rutile cell of 8 TiO2 formula units with 2 Ti replaced with Sc and 1 O atom removed, lowest arrangement found, (001) film at -2% biaxial strain, space group Imm2, the ideal rutile cell's axes a ≤ b | PBEsol (remark: not checked against measurements; undoped rutile TiO2 comes out much too soft; includes local shifts around the defects) | avg. Ti polar shift ∥ a: 0.053 Å | average polar displacement of Ti along b: 0.053 Å | average polar shift of Ti in the c direction: 0.000 Å | ionic dipole moment per unit volume from formal charges: 7.9 μC/cm²